Simulation summary

Compound, Space group, Functional, Mixing enthalpy with respect to Fm-3m SrO and Fm-3m CaO [meV per atom]
strontium calcium oxide (SrCaO2), P4/mmm, OFR2, 52.79